Computed values

amorphous Y2O3, one H2 molecule, at one cell's bottleneck, in a ring of 4 Y and 4 O atoms, centred 1.95 Å from the nearest atom of the undisturbed glass, closest contact H to O 1.77 Å by r2SCAN+rVV10 (remark: a learned potential made the glass; for the intact gas, which may also react with the glass) -> length of the activated jump 6.2 Å, largest net atomic displacement in the glass network on barrier crossing 0.2 Å, hopping barrier for that one jump from its shallower minimum, using coarser settings 0.55 eV, hopping barrier for that one jump from its deeper minimum, using coarser settings 0.62 eV
MoO₂Cl₂* + SiI₃* -> MoO₂Cl* + SiClI₃* on Si-terminated Mo₅Si₃ (110) by optB88-vdW//rev-vdW-DF2 (remark: the same calculation in rev-vdW-DF2 missed its lab check; close to its periodic image, so may depend on the cell's size; the barrier may be far too high, as the top wasn't joined to the reactant; no saddle, as the path falls straight to the products) -> Ea along the proposed path (from separately adsorbed reactants) 0.34 eV